Calculated properties

P_Si (site 6 of 9) in monoclinic GeSi9 (space group Cm) (on 1 of 27 sublattice sites) was studied in PET-OMAD-S (machine-learned potential), where its substitution energy equals 0.1 eV.

Within DFT (PBE), Ru_Co in fluorite-type CoSi2 (space group Fm-3m) (on 1 of 8 sublattice sites) (remark: doubtful: it includes the strain energy of another functional's geometry) is found to have a substitution energy of 0.9 eV.